Simulation summary

Within r2SCAN on rescaled PBEsol geometries, a free-standing 1.84 nm thick (110) film of Co [Fm-3m] (15 atomic layers, 300 K, current along [001]) (remark: not checked against measurements; a lower magnetic state may have been missed) is found to have a ballistic conductance per width G/W at -0.2 eV relative to the Fermi level of 24.7 G₀/nm, a ballistic conductance per width G/W at -0.1 eV relative to the Fermi level of 25.6 G₀/nm, a ballistic conductance per width G/W at +0.1 eV relative to the Fermi level of 28.5 G₀/nm and a ballistic conductance per width G/W at +0.2 eV relative to the Fermi level of 29.6 G₀/nm. Within DFT (PBEsol), the band of the scissor of NH2 bonded to Hf and Si (3 modes per cell) at the reacting site after the step N-H* + HfCl4 → N-HfCl3* + HCl on β-Si3N4(0001) with 6.0 NH2 and 6.0 NH per nm² (1.5 nm² cell) (remark: not checked against measurements; the product may have lower forms; rough, from few k-points) is found to have a per-cell infrared absorption intensity summed over x and y in the surface plane of 23 km/mol. gas-phase ligand exchange between WH(O)F₃ and SiH₄ to form WH₂(O)F₂ and SiH₃F was studied in PW6B95-D3(BJ)//ωB97X-D3(BJ) (remark: not checked against measurements), where its ΔrH(298 K) equals -6.0 kJ/mol. Within r2SCAN meta-GGA, an As vacancy near the heterointerface of In₀.₅Ga₀.₅P grown pseudomorphically on GaAs(001) (4.9 Å into the GaAs from interface 1, at a site bonded to 4 Ga, Fermi level at the VBM of GaAs, against grey As) (remark: one site in one model; the defect moves or rebonds away from this site; not converged with the cell's size; not checked against measurements) is found to have an E_f (q = -2) of 4.91 eV and an E_f (q = -3) of 5.42 eV. the dissociation of Si₂Cl₆* into SiCl₂SiCl₃* and Cl* on the Si-terminated Mo₃Si(110) surface precovered with 8.9 Si atoms/nm² (A = 1.35 nm²) was studied in harmonic transition-state theory on RPBE//rev-vdW-DF2 (remark: the saddle is mainly another motion than the bond's breaking; may be too fast, as any rise to the separated fragments isn't counted), where its log10 of the reactive uptake coefficient per gas-surface collision at T = 300 °C equals -16.1. Within r2SCAN+rVV10//rev-vdW-DF2, the reaction Ir(EtCp)(chd)* → Ir(EtCp)* + chd* on Ir(211) precovered with 1.6 (EtCp) per nm² (1.82 nm² cell, chd: 1,3-cyclohexadiene) (remark: the same calculation in rev-vdW-DF2 missed its lab check on clean surfaces' barriers; an adsorbate's ring lies on the surface, and has nearly left its metal) is found to have a forward barrier Ea,fwd, referenced to the adsorbed reactant of 0.86 eV. Within HSE06-D3(BJ)//r2SCAN+rVV10, the reaction O-H* + O-ZnEt* → (O)2Zn* + C2H6 (later ligand exchange; following O-H* + ZnEt2 → O-ZnEt* + C2H6; the grafted Zn is bonded to two O and one OH of the surface) on hydroxylated monoclinic HfO₂(001) surface bearing 7.6 bridging OH per nm² (simulation cell of area 1.06 nm²) (remark: not checked against measurements) is found to have an energy of the separated products relative to the initial state of 1.28 eV and a reaction energy to the separated products, at the best site found of 0.76 eV. Within PBEsol on HSE06 geometries, a complex of fluorine substituting for oxygen and fluorine substituting for oxygen (F_O–F_O) in ordered Hf₀.₅Zr₀.₅O₂ [Pc, monoclinic] (polar orthorhombic phase, Hf and Zr in alternate (001) planes, charge +1, spin 1/2, on the O site with 1 Hf and 2 Zr at a mean 2.11 Å and the O site with 2 Hf and 1 Zr at a mean 2.11 Å, about C1 symmetry, nucleus: F with 2 Hf at 2.14 to 2.28 Å and 1 Zr at 2.33 Å, part of the defect, 2.33 Å from the atom with the most spin) (remark: this charge is never the stable one) is found to have a spin density integrated over the atom's Voronoi cell of 0.008 electrons. vacancy-compensated Ba-doped Pca2₁ HfO₂, Ba on 6.25% of cation sites and vacancies on 3.12% of O sites (biaxially strained (+2%) (111) film, one Hf₃₀Ba₂O₆₂ special quasi-random supercell, monodomain state, direction 1 the long axis and direction 3 the polar axis, with P measured from fluorite) was studied in r2SCAN meta-GGA (remark: not checked against measurements; the polar phase is strongly distorted), where its elastic stiffness constant C11 equals 221 GPa, its elastic stiffness constant C22 equals 308 GPa, its elastic stiffness constant C33 equals 343 GPa, its elastic stiffness constant C23 equals 83 GPa, its elastic stiffness constant C13 equals 55 GPa and its elastic stiffness constant C12 equals 62 GPa. Within r2SCAN+rVV10, the band of the O-H stretch of weakly hydrogen-bonded OH bonded to Si (the higher in wavenumber of 2 such; one mode per cell) at the reacting site after the step Zn-O-H* + HfCl4 → Zn-O-HfCl3* + HCl (earlier: ZnMe2 binds at O-H and loses Me as CH4, then H2O replaces the grafted group's Me with OH, releasing CH4) on α-cristobalite SiO2(101) with 4.9 single silanols per nm² (1.6 nm² cell) (remark: not checked against measurements; the product may have lower forms) is found to have an infrared intensity per cell for polarization perpendicular to the surface of 5.8 km/mol. A complex of lithium substituting for gallium and arsenic substituting for nitrogen (Li_Ga–As_N) in GaN (charge -1, spin 1/2, about C3v symmetry, nucleus: Ga with 3 N at 1.93 to 1.95 Å and 1 As at 2.30 Å, 2.3 Å from the atom with the most spin, mean of 3 alike) was studied in HSE06 hybrid DFT, where its ⁶⁹Ga nuclear quadrupole coupling eQV_zz/h equals -8.06 MHz, its asymmetry parameter η equals 0.46, its spin density integrated over the atom's Voronoi cell equals 0.026 electrons, its PAW-sphere p spin population of the atom equals 0.007 electrons and its d-projected spin magnetization within the atom's PAW sphere equals 0.005 electrons. A complex of an aluminum vacancy and scandium substituting for aluminum (V_Al–Sc_Al) in AlN (charge 0, spin 3/2, about Cs symmetry, nucleus: Al with 4 N at 1.87 to 1.89 Å, 1.87 Å from the atom with the most spin, mean of 2 alike, the higher in isotropic coupling's size of 2 such) was studied in HSE06 hybrid DFT (remark: the sign means little, as η is near 1), where its ²⁷Al nuclear quadrupole coupling constant (NQCC) equals 2.67 MHz and its asymmetry parameter η equals 0.96.